First-principles data

Q: What does DFT-LDA give for Co1 Fe2 Sn3 (Cmmm, orthorhombic)?
A: The E_form is -0.13 eV atom⁻¹.

Q: What does r2SCAN meta-GGA give for Ca2 Co1 Ni2 (C2/m, monoclinic) (remark: not the ground state)?
A: The E_form is -0.01 eV atom⁻¹.

Q: What does r2SCAN meta-GGA give for WZ gallium monoarsenide?
A: The compression modulus is 72 GPa.
Measurements on GaAs (zincblende, F-43m) find a bulk modulus of 78.4 GPa.

Task: estimate the DFT (PBEsol) result for B6 Sc2 Ti1 (P6/mmm, hexagonal).
Answer: compression modulus 220 GPa

Q: What does PET-OMat-S (machine-learned potential) give for Rb1 Rh1 Se2 (R-3m, rhombohedral)?
A: The C44 is 24.20 GPa, the isotropic Poisson ratio (VRH) is 0.272, the longitudinal sound velocity v_l (polycrystalline) is 3.817 km s⁻¹, the polycrystalline transverse sound velocity is 2.136 km s⁻¹ and the Debye temperature (elastic) is 243.3 K.

Q: What does OFR2 give for Al1 Mo1 Ti4 (P4/mmm, tetragonal)?
A: The DOS within ~0.2 eV of E_F is 1.238 states/eV per atom.

Q: What does DFT (PBEsol) give for CaCdCu4 (F-43m)?
A: The frequency of the lowest Γ-point optical mode (negative values denote imaginary frequencies) is 101.8 cm^-1, the electron-phonon coupling parameter is 0.345 and the electron mean free path at 300 K is 8.847 nm.

Task: estimate the r2SCAN meta-GGA result for ordered In₀.₅Al₁.₅NAs (Cm, monoclinic).
Answer: volumetric mass density 4.479 g cm⁻³, average nearest-neighbor distance ⟨d_NN⟩ 2.056 Å, a 12.21 Å, b lattice parameter 3.607 Å, length of lattice vector c 6.377 Å and angle between the a and c axes of the conventional cell 99.66 °

Q: What does r2SCAN meta-GGA give for Au1 Ca1 La1 Pd1 (F-43m, cubic)?
A: The DOS within ~0.2 eV of E_F is 0.592 states/eV per atom, the average v_F is 5.934 10⁵ m/s, the direction-averaged Drude plasma frequency is 4.861 eV and the orientation-averaged ρλ product is 12.86 10⁻¹⁶ Ω m².

Task: estimate the LAK result for Al1 C1 N1 Si1 (P3m1, trigonal) (at p = 2 GPa).
Answer: volume 10.4 A^3/atom

Task: estimate the r2SCAN meta-GGA result for BaSrLaRuO6 (R3) (+3% uniaxial strain along [11-20], other dimensions held) (remark: not the ground state; without LO-TO splitting).
Answer: maximum zone-center phonon frequency (no LO-TO splitting) 702 cm^-1

Task: estimate the r2SCAN+rVV10 result for As2 Cd1 Ge2 (R-3m, rhombohedral).
Answer: DOS within ~0.2 eV of E_F 0.235 states/eV per atom

Q: What does r2SCAN meta-GGA give for ordered Zr₀.₅Ti₀.₅Zn₂ (F-43m, cubic) (under biaxial strain of +2.25% in the (001) plane, other dimensions fixed) (remark: without LO-TO splitting)?
A: The maximum zone-center phonon frequency (no LO-TO splitting) is 269 cm^-1.

Task: estimate the MACE-MPA-0 (machine-learned potential) result for Rb3SeO4H (P-43m) (remark: without LO-TO splitting).
Answer: maximum zone-center phonon frequency (no LO-TO splitting) 745 cm^-1

Q: What does HSE06 hybrid DFT give for Ag1 Hf2 Mo1 (P4/mmm, tetragonal)?
A: The calculated bandgap energy is 0.00 eV.

Q: What does r2SCAN meta-GGA give for Sr3SeTe2 (C2/m)?
A: The static ε_r is 10.6.

Task: estimate the DFT (PBEsol) result for Br1 Ca1 Cl1 H4 O2 (Cm, monoclinic).
Answer: electron band mass 0.45 m_e

Q: What does SevenNet-0 (machine-learned potential) give for C1 Mo2 N1 Zr2 (P2/m, monoclinic)?
A: The frequency of the lowest Γ-point optical mode (negative values denote imaginary frequencies) is 123.9 cm^-1.

Q: What does DSH give for Cd2 In2 O5 (R3m, rhombohedral)?
A: The calculated bandgap energy is 2.35 eV.

Q: What does r2SCAN meta-GGA give for Cd1 Cu2 Ge1 Se2 Te2 (Fmm2, orthorhombic)?
A: The volumetric mass density is 5.832 g cm⁻³, the average nearest-neighbor distance ⟨d_NN⟩ is 2.499 Å, the a is 8.446 Å, the b lattice parameter is 8.491 Å, the length of lattice vector c is 11.52 Å and the Te–neighbour distance averaged over the 4 closest atoms is 2.632 Å.

Q: What does DFT (PBEsol) give for Cl2 Hg1 Mn1 (C2/m, monoclinic) (biaxial ε_∥ = +1.6%, (010) plane)?
A: The volume is 26.2 A^3/atom.

Task: estimate the HSE06 hybrid DFT result for ordered Hf₀.₅Zr₀.₅CrMo (Imm2, orthorhombic).
Answer: E_form 0.31 eV atom⁻¹

Task: estimate the MACE-MPA-0 (machine-learned potential) result for Ag1 Au2 In2 Ni1 (C2, monoclinic) (remark: without LO-TO splitting).
Answer: maximum zone-center phonon frequency (no LO-TO splitting) 175 cm^-1

Task: estimate the DFT-LDA result for Ag3 Al1 B8 (P6/mmm, hexagonal).
Answer: DOS within ~0.4 eV of E_F 0.228 states/eV per atom